Simulation summary

formula, symmetry, system, method, remark, result
InScMgSiO6, No. 146, -, AM05, doubtful, hole effective mass (harmonic mean over directions) 2.837 m0
Mg3Tm, No. 221, on the lattice of TmIn3, HISS, -, net spin moment 0.27 μB per atom